* Mo((CH3)3CN)2(HN(CH3)2)N adsorbed on Mo/N-terminated β-Mo2N(001): RPBE//rev-vdW-DF2 (remark: the same calculation in rev-vdW-DF2 missed its lab check; the program warned about an electronic state) formation energy (reference phases: Mo(s), CH4(g), NH3(g), H2(g)) 10.03 eV
* BNB on the (111) surface of iridium: optB88-vdW//rev-vdW-DF2 (remark: the same calculation in rev-vdW-DF2 missed its lab check) ΔE_form with BH3, NH3 and H2 gases as the energy reference -2.74 eV